formula & symmetry & functional & remark & alloy formation enthalpy from the R$\bar{3}$m parent compounds Sr$_2$TeI$_2$ and Sr$_2$SeI$_2$ [meV atom⁻¹] \\
\hline
Sr6Te2SeI6 & C2/m & rMS-RPBEl & doubtful: it includes the strain energy of another functional's geometry & 4.405 \\